{"compound": "magnesium cadmium oxide (MgCd₃O₄)", "space_group": "#47", "system": "-1.5% isotropic strain within the (001) plane", "method": "HSE12s", "calculated minimum direct band gap [eV]": 1.781}